KRh2O4 [Pm] by r2SCAN -> magnetization M 0.00 μB per atom
cubic monogermane [I4̄3m] by r2SCAN+D4, harmonic -> minimum optical phonon frequency at q = 0 (r2SCAN, imaginary given as negative) 192 cm⁻¹, max. phonon frequency at q = 0 (r2SCAN, without NAC) 2166 cm⁻¹, lowest cell-doubling phonon frequency (r2SCAN, negative if imaginary) -12 cm⁻¹, phonon cutoff frequency from r2SCAN 2193 cm⁻¹
inverse Heusler Mn₂RhGa by r2SCAN -> volume 13.9 Å³ per atom
hexagonal bismuth tellurium bromide [P6₃mc] by HSE06 -> calculated minimum direct band gap 1.74 eV [experimental value: BiTeBr (P3m1): smallest direct gap 0.59 eV (absorption edge)]